Calculated properties

r2SCAN meta-GGA run on NaO(010) slab (Immm, no. 71), slab thickness = 9.7 Å finished: VBM depth below vacuum = 4.01 eV
r²SCAN+D3(BJ)-ATM run on Ba2In2O5(001) slab (C2/m, no. 12), slab thickness = 5.9 Å finished: VBM depth below vacuum = 5.11 eV
r2SCAN meta-GGA run on ordered Mg0.25Zn0.75S(010) slab (Cm, no. 8), slab thickness = 9.6 Å finished: VBM depth below vacuum = 6.43 eV
HISS run on BaIrSbO6(11-20) slab (P312, no. 149), slab thickness = 10.6 Å finished: VBM depth below vacuum = 6.90 eV
DFT (PBEsol) run on In2AsSb (I-42d), (110) surface, 8.9 Å film finished: VBM depth below vacuum = 4.75 eV
vdW-DF2 run on CaMgTaN3 (P21/m), (100) surface, 11.5 Å film finished: VBM depth below vacuum = 2.68 eV
r²SCAN+rVV10 run on BaAlSnH(11-20) slab (P3m1, no. 156), slab thickness = 11.4 Å finished: VBM depth below vacuum = 3.94 eV
DFT (PBEsol) run on BaCaZnP2(100) slab (Cmc21, no. 36), slab thickness = 4.2 Å finished: VBM depth below vacuum = 2.56 eV
r2SCAN meta-GGA run on scheelite-type KTcO4(001) slab, slab thickness = 9.4 Å finished: VBM depth below vacuum = 7.94 eV
HSE06 hybrid DFT run on LiRhSe2(10-10) slab (P-3m1, no. 164), slab thickness = 6.5 Å finished: VBM depth below vacuum = 5.87 eV
HISS run on ordered GaAs0.5Sb0.5(100) slab (Pmn21, no. 31), slab thickness = 4.2 Å finished: VBM depth below vacuum = 5.67 eV
DFT-LDA run on perovskite CaTiO3(001) slab (Pnma, no. 62), slab thickness = 10.7 Å finished: VBM depth below vacuum = 6.46 eV
r²SCAN+D4 run on SbS2, Te substituting for S (next to 1 Sb) in a sheet, 1 in 20 (remark: doubtful) finished: VBM depth below vacuum = 4.95 eV
BEEF-vdW run on YGaSe2(11-20) slab (R-3m, no. 166), slab thickness = 6.0 Å finished: VBM depth below vacuum = 4.36 eV
HSE06 hybrid DFT run on Rb2NaIrCl6 (P-3m1), (11-20) surface, 14.0 Å film finished: VBM depth below vacuum = 6.35 eV
HISS run on HgZn4Se2Te3(11-20) slab (R3m, no. 160), slab thickness = 6.3 Å finished: VBM depth below vacuum = 6.07 eV